Computed values

HSE06 gives zinc-blende CdTe [#216] ((111)-plane biaxial strain: -2%) a theoretical smallest direct gap of 1.522 eV. Experimentally, unstrained CdTe (cubic, F-43m) has a band gap of 1.45 eV. r2SCAN predicts that HgCd4STe4 [R3m] (+1.6% biaxial strain in the (0001) plane, other dimensions held) has a theoretical smallest direct gap of 0.315 eV. M08-SO gives S4 Sc2 Sn1 [#166] (fixed Sc2GeS4 cell) (remark: doubtful: the k-points may have missed a band edge, or a crossing of bands) a theoretical smallest direct gap of 2.148 eV. GFN1-xTB (tight binding) predicts that As1 B4 N2 P1 [#156] has a theoretical smallest direct gap of 0.324 eV. r2SCAN predicts that Al3NPAs [Imm2] (at 7.5 GPa) has a theoretical smallest direct gap of 1.001 eV. evGW0@PBEsol gives CuBC4N4 [P-43m] (-4.5% uniaxial strain along [001]) a theoretical smallest direct gap of 5.856 eV. HSE06 predicts that Al3 In1 P2 Sb2 [#5] (fixed InGa3P2Sb2 cell) has a theoretical smallest direct gap of 1.864 eV. HSE06 predicts that BaSnN2 [P4/nmm] has a theoretical smallest direct gap of 1.119 eV. HSE06 gives ScZrTaO6 [P42nm] (-1.2% biaxial strain in the (001) plane) a theoretical smallest direct gap of 5.121 eV, an energy relative to the unstrained cell of 4.080 meV/atom and a mean in-plane stress, positive in tension of -4.556 GPa. HSE06 predicts that As1 Li1 O1 Sr2 [#123] has a theoretical smallest direct gap of 0.543 eV. HISS gives ilmenite-type LiNbO3 (sheared by +4.5% between the [1-100] and [11-20] axes) a theoretical smallest direct gap of 6.301 eV, an energy relative to the unstrained cell of 4.255 meV/atom and a shear stress of 2.711 GPa. Experiment gives unstrained LiNbO3 (R3c) a smallest direct gap of 4.3 eV (single crystal, 298 K, direct transition). GW (G0W0 from HSE06) predicts that Pb3Sc4O9 [R-3] has a theoretical smallest direct gap of 3.500 eV. HISS gives Ca2SnSiAs4 [I-4] a theoretical smallest direct gap of 2.216 eV and a hole mass (harmonic mean over directions) of 0.349 m_e. vdW-DF3-opt2 predicts that Cu2Ga2Se3Te [C2] (remark: doubtful: the gap is so narrow that the bands may be crossed or inverted) has a theoretical smallest direct gap of 0.065 eV. LDA gives half-Heusler TaIrGe ((110)-plane biaxial strain: +0.8%) a theoretical smallest direct gap of 1.428 eV. MVS gives Bi2 S6 Sb1 Sc1 [#1] (-2.4% uniaxial strain parallel to [001]) a theoretical smallest direct gap of 2.294 eV. M11 gives C2 Ge1 Si1 [#187] a theoretical smallest direct gap of 6.715 eV. HSE06 predicts that BeHgSi2P4 [I-4] has a theoretical smallest direct gap of 2.149 eV and a hole mass (harmonic mean over directions) of 0.294 m_e. r2SCAN50+SOC predicts that Bi1 Cu1 Na2 [#63] has a theoretical smallest direct gap of 2.653 eV. PBE0 gives GaAl3BAs5 [R3m] a theoretical smallest direct gap of 1.626 eV. PBEsol gives 4H-SiC (sheared by +3% between the [0001] and [1-100] axes) a theoretical smallest direct gap of 3.182 eV. When unstrained SiC (3C, F-43m) is measured, the smallest direct gap is 6.0 eV (298 K). HISS gives Be1 S5 Zn4 [#119] (under biaxial strain of +2.4% in the (001) plane, other dimensions fixed) a theoretical smallest direct gap of 4.108 eV, an energy relative to the unstrained cell of 11.78 meV/atom and a mean in-plane stress, positive in tension of 4.058 GPa. DD-RSH-CAM predicts that tetragonal HfO2 (+4.5% [001] uniaxial strain, lateral dimensions fixed) has a theoretical smallest direct gap of 7.483 eV. In experiments on unstrained HfO2 (phase not stated), the smallest direct gap is 5.9 eV. HSE12 gives Ge1 O4 Ti1 [#9] (under biaxial strain of +2% in the (100) plane, other dimensions fixed) a theoretical smallest direct gap of 6.814 eV.